First-principles data

Formula & Case & Method & Remark & Exit angle of the Ge ejected from the back (from the normal, the lower of its 2 distinct values) [degrees] & Exit angle of the Ge ejected from the back (from the normal, the higher of its 2 distinct values) [degrees] \\
\hline
clean Ge(100) surface with the p(2×2) buckled-dimer reconstruction & one impact of a neutral 50 eV Ar atom, at normal incidence, aiming point 0.1 Å from the highest Ge atom, line of incidence 0.10 Å from surface Ge and 1.87 Å from Ge at a depth of 1.6 Å, substrate at 0 K & r2SCAN molecular dynamics & not checked against measurements; the slab is thin for this impact; one trajectory, not a mean & 17 & 67 \\